According to DFT (LDA), Ca4Zr3O10 (Ruddlesden-Popper) ((001) film at +2% biaxial strain, space group Pc) (remark: not checked against measurements; the Ruddlesden-Popper cell can't hold tilts that may lower it) has an elastic strain energy relative to the stress-free state of 210.6 meV per formula unit and an average biaxial stress (+ tensile, − compressive) of 4.8 GPa.
According to DFT (r2SCAN), Ti on Mg's site next to interstitial H in MgO [Fm-3m] (charge 0, C3v symmetry, local vibrational mode: the highest of 2, mainly a stretch of Ti-H) has a fraction of the mode's kinetic energy localized on the defect's H atom of 0.98 and a vibration angle of the defect's H atom from a ⟨111⟩ direction of 4 °.
At the PBEsol on rescaled r2SCAN geometries level, (100) cleavage with S replacing Cu atoms at the fracture plane in copper (Cu) [Fm-3m] (3.92 S per nm² or 1 per 4 primitive cells of the plane, neutral cell, cut between atomic planes 1.79 Å apart) (remark: not checked against measurements) shows a relaxed W_sep (total for the two surfaces) of 2.82 J/m².
According to RPBE//rev-vdW-DF2, the decomposition of surface-bound RhCl(PF3)2 to surface-bound Rh(PF3)2 and Cl on Rh(111) with 15.9 coadsorbed Zn atoms per nm² (1.57 nm² cell) has a transition-state energy referenced to the vapour-phase reactant of -1.09 eV and a ΔΔE_TS (covered − clean, each vs. gas phase) of 0.52 eV.